At the vdW-DF3-opt1 level, hexagonal CaZnSi in P63/mmc, no. 194 shows a volume of 20.3 Å³ per atom.